Calculated properties

compound & symmetry & theory & electron effective mass m_n* (density of states) [m_0] & conduction band effective density of states N_c at room temperature [cm^-3] & spacing of the two lowest conduction bands in the spin channel of the CBM [eV] & absolute energy difference between the majority- and minority-spin conduction band edges [eV] & hole mass [m_0] & m*_DOS,h [m_0] \\
\hline
Ni3Sn2VP6O24 & No. 146 & r2SCAN+U & 22 & 2.6e+21 & 0.00 & 0.84 & 48 & 15 \\